Simulation summary

HSE06 run on monoclinic Ca2AlF8 in C2/m, (100) surface, thickness t = 4.4 Å finished: calculated band gap = 0.0 eV
PET-OMat-S (machine-learned potential) run on InGa2N2As in P3m1, Eu substituting for In (site 2 of 2), 1 in 8 finished: substitutional energy = -1.5 eV
PET-OMat-S (machine-learned potential) run on monoclinic Sr2Ir2Si in C2/c, (100) surface, thickness t = 9.6 Å finished: surface energy σ = 0.8 J/m2
r2SCAN+D3(BJ) run on monoclinic Bi4S3Te3 in Cm, neutral Te-on-Bi antisite (site 3 of 4), 30-site supercell, all Δμ = 0 relative to the elemental phases finished: formation energy = 1.9 eV
HSE06 run on tetragonal HoAu2 in I4/mmm, (001) surface, thickness t = 4.5 Å finished: magnetization M = 1.4 μ_B/atom
HSE06 run on NaCl-type scandium monosulfide finished: DOS within ~0.4 eV of E_F = 0.439 states/eV per atom
r²SCAN run on trigonal SrLaIr in P3m1, neutral Ir vacancy, 27 atoms/cell finished: DOS within ~0.4 eV of E_F = 0.595 states/eV per atom
HSE06 run on triclinic Sc5SeS5 in P-1, (010) surface, thickness t = 5.5 Å finished: DOS within ~0.2 eV of E_F = 0.286 states/eV per atom
r2SCAN+rVV10 run on NiSiP2 in P3m1 finished: DOS within ~0.4 eV of E_F = 0.359 states/eV per atom
r2SCAN+rVV10 run on CoSb2O3Br2 in P-1 (remark: not the ground state) finished: magnetization M = 0.4 μ_B/atom
WC run on tetragonal IrPt6Pd in P4/mmm, neutral Pd vacancy, 32 atoms/cell finished: DOS within ~0.4 eV of E_F = 1.477 states/eV per atom
PBEsol run on tetragonal TiTa2NbC4 in P4mm (remark: without LO-TO splitting) finished: highest Γ-point phonon frequency = 682 1/cm
PBEsol run on tetragonal Fe5Co2Pd2Ni in P4/mmm, Cr on the Fe site (next to 4 Co, 4 Fe and 4 Pd), 20% Cr substitution finished: DOS within ~0.4 eV of E_F = 1.005 states/eV per atom, spin polarisation in the vicinity of the Fermi level = -30.20 %, net magnetic moment of the simulation cell (spin only) = 14.21 μ_B, maximum atom-resolved spin moment = 2.776 μ_B
r2SCAN+D3(BJ) run on W2ReS4Se2 in Cm finished: calculated band gap = 0.0 eV
r²SCAN run on orthorhombic BaMgS2 in Pmmn finished: directionally averaged hole effective mass (harmonic mean) = 0.633 m_0
HISS run on orthorhombic Hf2CuSi4 in Cmcm, (001) surface, thickness t = 3.6 Å finished: calculated band gap = 0.0 eV
rMS-RPBEl run on triclinic Y2Sc4As3Te3 in P-1 finished: DOS within ~0.4 eV of E_F = 0.426 states/eV per atom
HSE06 run on tetragonal NaZnAsO4 (sodium zinc arsenate) in I-4, Sb on the Zn site, 1/5 substitution (remark: doubtful) finished: calculated largest gap near E_F = 1.829 eV
r2SCAN-L run on tetragonal LaRu2GeP in I4mm, neutral interstitial La, 25 atoms/cell finished: DOS within ~0.4 eV of E_F = 0.418 states/eV per atom
MS2 run on cubic TiRh3 in Pm-3m finished: DOS within ~0.4 eV of E_F = 0.788 states/eV per atom
r²SCAN run on monoclinic Mg4Pd2Sn5 in P2/m, Sb on the Sn site (site 2 of 3), 1/15 substitution (remark: doubtful: the cells may differ in a second way, such as a distortion that only some of them made, so their differences needn't come from the stated change) finished: average nearest-neighbor distance at the 12-coordinate dopant site = 3.231 Å
r2SCAN+D3(BJ) run on WMo3S7Se in Cm, neutral Se-on-S antisite (site 7 of 7), 24-atom cell finished: mean outward relaxation of the nearest neighbours around the defect = 0.023 Å, largest displacement magnitude among host-lattice atoms = 0.033 Å
PBEsol run on tetragonal MgYAu2 in P4/mmm, neutral Y vacancy, 32 atoms/cell finished: DOS within ~0.4 eV of E_F = 0.486 states/eV per atom
r²SCAN run on monoclinic RuRh2Co2Al5 in Cm, (010) surface, thickness t = 4.1 Å finished: work function Φ = 4.7 eV
r²SCAN run on rhombohedral Na2AgTlF6 in R3, neutral Na vacancy (site 2 of 2), 30 atoms/cell finished: net magnetic moment of the simulation cell (spin only) = 1 μ_B, maximum atom-resolved spin moment = 0.460 μ_B
r²SCAN run on tetragonal ScPt2Zn in I-4m2 finished: a-axis length = 3.832 Å, c lattice constant = 8.589 Å, theoretical density = 13.18 g/cm3, nearest-neighbor distance averaged over all atoms = 2.710 Å, minimum atomic pair distance r_min = 2.710 Å
r2SCAN+rVV10 run on hexagonal Sc2CoAl3 in P6_3/mmc, neutral Sc vacancy, 36 atoms/cell finished: DOS within ~0.4 eV of E_F = 0.619 states/eV per atom
rVV10 run on orthorhombic GaSF in Pnnm, As on the S site, 1/8 substitution finished: net magnetic moment of the simulation cell (spin only) = 1 μ_B, maximum atom-resolved spin moment = 0.390 μ_B
HSE06 run on LaTaO4 in Cmc21, Pt substituting for Ta, 1 in 4 finished: substitutional energy = 10.3 eV
PBEsol run on orthorhombic Rb2Ag2CdHgSe4 in C222 finished: formation energy = -0.6 eV per atom
PBEsol run on U2PN2 in P-3m1, (11-20) surface, 5.6 Å film finished: surface energy σ = 1.8 J/m2
r²SCAN run on trigonal NbW2AlN4 in P3m1 finished: formation energy = -0.6 eV per atom